Computed values

Q: What does MACE-MPA-0 (machine-learned potential) give for In3NiAl3Ge2 [P-62m]?
A: The lowest optical phonon at the zone centre (negative if imaginary) is 60.82 cm⁻¹.

Q: What does PET-OMAD-S (machine-learned potential) give for Cs2TlCl3 [Immm]?
A: The lowest optical phonon at the zone centre (negative if imaginary) is -52.56 cm⁻¹.

Task: estimate the PET-MAD-S 1.6 (machine-learned potential) result for HfAgGe2 [P4/nmm].
Answer: lowest optical phonon at the zone centre (negative if imaginary) 41.58 cm⁻¹

Q: What does DFT (PBEsol) give for SrY2Cl8 [P4/mmm]?
A: The lowest optical phonon at the zone centre (negative if imaginary) is -51.49 cm⁻¹.

Q: What does DFT (r2SCAN) give for Gd2Zn2Cu [C2/m] (remark: doubtful: it relaxed to a cell whose proportions differ from the given one's by over 8%)?
A: The lowest optical phonon at the zone centre (negative if imaginary) is 48.02 cm⁻¹.

Task: estimate the PET-OMAD-S (machine-learned potential) result for MgTiRh4Zn2 [P4/mmm].
Answer: lowest optical phonon at the zone centre (negative if imaginary) 102.6 cm⁻¹

Task: estimate the PET-MAD-S 1.6 (machine-learned potential) result for Ga6NP4As [P3m1].
Answer: lowest optical phonon at the zone centre (negative if imaginary) 48.09 cm⁻¹

Q: What does SevenNet-l3i5 (machine-learned potential) give for LiAg4 [Immm]?
A: The lowest optical phonon at the zone centre (negative if imaginary) is 42.69 cm⁻¹.

Task: estimate the PET-OMat-S (machine-learned potential) result for ordered Sc1.5Ga0.5N [P6_3/mmc].
Answer: lowest optical phonon at the zone centre (negative if imaginary) 58.89 cm⁻¹

Task: estimate the DFT (PBEsol) result for SrBiFeTiO6 [R3] (remark: not the ground state).
Answer: lowest optical phonon at the zone centre (negative if imaginary) 99.25 cm⁻¹

Q: What does DFT (PBEsol) give for ZrRhGa [Pnma]?
A: The lowest optical phonon at the zone centre (negative if imaginary) is 73.53 cm⁻¹.

Task: estimate the DFT (PBEsol) result for NaSrSb [P63/mmc].
Answer: lowest optical phonon at the zone centre (negative if imaginary) 67.60 cm⁻¹

Task: estimate the r²SCAN+D3(BJ) result for C4H2N2O4 [P2_1/c] (at p = 1.5 GPa).
Answer: lowest optical phonon at the zone centre (negative if imaginary) 95.14 cm⁻¹

Q: What does DFT (PBEsol) give for Y2Pt2O5 [P4_2/m]?
A: The lowest optical phonon at the zone centre (negative if imaginary) is 102.8 cm⁻¹.

Q: What does SevenNet-l3i5 (machine-learned potential) give for LiBSe2 [I-42d]?
A: The lowest optical phonon at the zone centre (negative if imaginary) is 77.64 cm⁻¹.

Q: What does DFT (PBEsol) give for Mg3RuPd2InPb2 [Amm2]?
A: The lowest optical phonon at the zone centre (negative if imaginary) is 66.91 cm⁻¹.

Task: estimate the DFT (PBEsol) result for YNi3B2 [P6/mmm].
Answer: lowest optical phonon at the zone centre (negative if imaginary) 137.9 cm⁻¹

Q: What does rVV10 give for C8H6Se2 [P2_1/c]?
A: The lowest optical phonon at the zone centre (negative if imaginary) is 31.86 cm⁻¹.

Task: estimate the DFT (PBEsol) result for VFeCo6 [P-6m2] (remark: doubtful).
Answer: lowest optical phonon at the zone centre (negative if imaginary) 144.8 cm⁻¹

Task: estimate the PET-OMat-S (machine-learned potential) result for Ni2AuZn [I4/mmm].
Answer: lowest optical phonon at the zone centre (negative if imaginary) 131.0 cm⁻¹

Task: estimate the rVV10 result for C17H10N5O8Se4 [P-1].
Answer: lowest optical phonon at the zone centre (negative if imaginary) 21.99 cm⁻¹

Task: estimate the PET-MAD-S 1.6+D3(BJ) (machine-learned potential) result for C48H20Cl4 [P-1] (at p = 4 GPa).
Answer: lowest optical phonon at the zone centre (negative if imaginary) 52.91 cm⁻¹

Task: estimate the DFT (r2SCAN) result for La3Al2In4 [C2/m].
Answer: lowest optical phonon at the zone centre (negative if imaginary) 27.52 cm⁻¹

Task: estimate the MACE-MPA-0 (machine-learned potential) result for SrZn4Ge3 [P4/mmm].
Answer: lowest optical phonon at the zone centre (negative if imaginary) 15.02 cm⁻¹

Task: estimate the hybrid DFT (HSE06) result for Sr2NbO4 [I4/mmm].
Answer: lowest optical phonon at the zone centre (negative if imaginary) 92.92 cm⁻¹

Q: What does PET-MAD-S 1.6 (machine-learned potential) give for TaNbW2 [Fm-3m]?
A: The lowest optical phonon at the zone centre (negative if imaginary) is 130.2 cm⁻¹.

Q: What does DFT (PBEsol) give for Hf5C4O [Immm]?
A: The lowest optical phonon at the zone centre (negative if imaginary) is 104.3 cm⁻¹.

Task: estimate the PET-OMat-S (machine-learned potential) result for Pb3Zn2Te5 [Cm] (remark: doubtful: it relaxed to a cell whose proportions differ from the given one's by over 8%).
Answer: lowest optical phonon at the zone centre (negative if imaginary) 23.16 cm⁻¹

Task: estimate the MACE-MPA-0 (machine-learned potential) result for CdNbO3 [R-3].
Answer: lowest optical phonon at the zone centre (negative if imaginary) 57.53 cm⁻¹

Q: What does rVV10 give for C14H24N2NiO15P4 [C2/c]?
A: The lowest optical phonon at the zone centre (negative if imaginary) is 41.65 cm⁻¹.

Q: What does PET-MAD-S 1.6 (machine-learned potential) give for InB4P5 [R3m]?
A: The lowest optical phonon at the zone centre (negative if imaginary) is 27.18 cm⁻¹.

Task: estimate the DFT (PBEsol) result for CsAgPdSe2 [Imm2].
Answer: lowest optical phonon at the zone centre (negative if imaginary) 33.73 cm⁻¹